First-principles data

Compound  Symmetry  Case  Functional  Remark  Result
SeO2Cl2  Fdd2  at 2 GPa  BLYP+D3(BJ)  doubtful: it relaxed to a cell whose proportions differ from the given one's by over 8%  electron effective mass m* 0.51 m0
PtUSb  P63/mmc  -  GGA-PBEsol  doubtful: this method may have relaxed the cell to another structure than the given one  electronic density of states near the Fermi level (within about 0.2 eV) 1.288 states/eV per atom